Computed values

formula; case; functional; remark; result
amorphous Ru50Zr50 with one Zr atom replaced by Nb; average over sites; RPBE on r²SCAN geometries; "not checked against measurements; a learned potential made the glass; only 1 site gave a value; sites were chosen for an easy hop of the host's atom"; "solute–vacancy binding energy for an adjacent Zr vacancy (positive = attraction) -0.11 eV; jump barrier into an adjacent zirconium vacancy 0.53 eV"
amorphous Zr41Si11N48 with one Zr atom replaced by Hf; average over sites; RPBE on r²SCAN geometries; "not checked against measurements; a learned potential made the glass; sites were chosen for an easy hop of the host's atom"; "solute–vacancy binding energy for an adjacent Zr vacancy (positive = attraction) 0.00 eV; jump barrier into an adjacent zirconium vacancy 1.98 eV; difference in vacancy-mediated diffusion activation energy from Zr self-diffusion, taken as barrier difference less vacancy binding energy 0.15 eV"